First-principles data

* amorphous In-Ga oxide (In:Ga = 1:5), Ga atom (bonded to 5 O; to 4 O without the defect; 3.76 Å from the defect) at an O vacancy (charge +2; the missing O was bonded to 1 In and 2 Ga; nearest metals Ga at 2.5 Å, In at 2.7 Å, In at 3.4 Å, Ga at 3.6 Å and Ga at 3.7 Å): HSE06 on r2SCAN geometries (remark: such values missed their lab check; a learned potential made the glass; includes a lasting rearrangement of the glass) quadrupole coupling C_Q of ⁷¹Ga 17.8 MHz
* amorphous gallium zinc oxide with an atomic Ga:Zn ratio of 5:1, Ga atom (bonded to 5 O at 1.89 to 2.18 Å), no defects, quench #5: HSE06 on r2SCAN geometries (remark: such values missed their lab check; a learned potential made the glass) quadrupole coupling C_Q of ⁷¹Ga 13.0 MHz
* amorphous indium gallium zinc oxide with an atomic ratio of In:Ga:Zn = 1:4:1, Ga atom (bonded to 4 O; 3.92 Å from the defect) at interstitial H (charge -1; as a hydroxyl; nearest metals Zn at 2.7 Å, In at 2.7 Å, In at 3.1 Å, Zn at 3.2 Å and Ga at 3.3 Å): LAK on r2SCAN geometries (remark: such values missed their lab check; a learned potential made the glass; metals trap two of the electrons, and in HSE06 such forms are almost never as stable as charge +1) quadrupole coupling C_Q of ⁷¹Ga 12.9 MHz
* amorphous gallium zinc oxide with an atomic Ga:Zn ratio of 1:1, Ga atom (bonded to 4 O; 3.84 Å from the defect) at interstitial H (charge +1; as a hydroxyl; nearest metals Ga at 2.4 Å, Zn at 2.6 Å, Ga at 3.2 Å, Zn at 3.4 Å and Zn at 3.6 Å): LAK on r2SCAN geometries (remark: such values missed their lab check; a learned potential made the glass; includes a lasting rearrangement of the glass; the sign means little, as η is near 1) quadrupole coupling C_Q of ⁷¹Ga 5.6 MHz
* amorphous indium gallium zinc oxide with an atomic ratio of In:Ga:Zn = 1:3:6, Ga atom (bonded to 4 O; to 5 O without the defect; 2.26 Å from the defect) at an O vacancy holding one H (charge +1; as H on metal; the missing O was bonded to 1 Ga and 3 Zn; nearest metals Zn at 1.6 Å, Ga at 2.3 Å, Zn at 2.5 Å, Ga at 3.0 Å and Zn at 3.2 Å): HSE06 on r2SCAN geometries (remark: such values missed their lab check; a learned potential made the glass) quadrupole coupling C_Q of ⁷¹Ga 19.4 MHz
* amorphous indium gallium zinc oxide with an atomic ratio of In:Ga:Zn = 4:1:1, Ga atom (bonded to 4 O; 3.81 Å from the defect) at interstitial H (charge -1; as a hydroxyl; nearest metals Zn at 2.4 Å, In at 2.7 Å, In at 3.1 Å, Ga at 3.1 Å and Ga at 3.2 Å): HSE06 on r2SCAN geometries (remark: such values missed their lab check; a learned potential made the glass; it may ionize in a larger cell; metals trap two of the electrons, and in HSE06 such forms are almost never as stable as charge +1; includes a lasting rearrangement of the glass) quadrupole coupling C_Q of ⁷¹Ga 18.3 MHz
* amorphous indium gallium zinc oxide with an atomic ratio of In:Ga:Zn = 1:2:1, Ga atom (bonded to 5 O at 1.82 to 2.01 Å), no defects, quench #8: HSE06 on r2SCAN geometries (remark: such values missed their lab check; a learned potential made the glass) quadrupole coupling C_Q of ⁷¹Ga -19.2 MHz
* Ga2O3 in the amorphous phase, Ga atom (bonded to 4 O; 3.65 Å from the defect) at an O vacancy (charge 0; the missing O was bonded to 3 Ga; nearest metals Ga at 1.4 Å, Ga at 1.7 Å, Ga at 2.3 Å, Ga at 3.3 Å and Ga at 3.4 Å): HSE06 on r2SCAN geometries (remark: such values missed their lab check; a learned potential made the glass; includes a lasting rearrangement of the glass) quadrupole coupling C_Q of ⁷¹Ga -14.4 MHz
* amorphous indium gallium zinc oxide with an atomic ratio of In:Ga:Zn = 3:2:1, Ga atom (bonded to 4 O at 1.83 to 1.89 Å) (the lower in coupling of 2 such), no defects, quench #8: r2SCAN (remark: such values missed their lab check; a learned potential made the glass) quadrupole coupling C_Q of ⁷¹Ga -18.7 MHz, field-gradient asymmetry η 0.61
* amorphous In-Ga-Zn oxide (In:Ga:Zn = 10:1:1), Ga atom (bonded to 6 O; 3.44 Å from the defect) at an O vacancy (charge +2; the missing O was bonded to 4 In; nearest metals In at 2.0 Å, In at 2.2 Å, In at 2.3 Å, In at 2.3 Å and Ga at 3.4 Å): HSE06 on r2SCAN geometries (remark: such values missed their lab check; a learned potential made the glass) quadrupole coupling C_Q of ⁷¹Ga -8.5 MHz
* amorphous indium gallium zinc oxide with an atomic ratio of In:Ga:Zn = 2:3:1, Ga atom (bonded to 4 O; 3.48 Å from the defect) at an O vacancy (charge 0; the missing O was bonded to 1 In and 2 Ga; nearest metals Ga at 1.6 Å, Ga at 1.6 Å, In at 2.3 Å, Ga at 3.5 Å and Ga at 3.8 Å): HSE06 on r2SCAN geometries (remark: such values missed their lab check; a learned potential made the glass) quadrupole coupling C_Q of ⁷¹Ga 9.8 MHz
* amorphous indium gallium oxide with an atomic In:Ga ratio of 1:2, Ga atom (bonded to 5 O and 1 H; to 5 O without the defect; 2.10 Å from the defect) at an O vacancy with two H 3.5 and 4.1 Å away (charge 0; as two H on metals; the missing O was bonded to 1 In and 2 Ga; the metals nearest to the vacant site are Ga at 2.0 Å, In at 2.0 Å, Ga at 2.3 Å, In at 3.0 Å and In at 3.5 Å): LAK on r2SCAN geometries (remark: such values missed their lab check; a learned potential made the glass) quadrupole coupling C_Q of ⁷¹Ga -21.6 MHz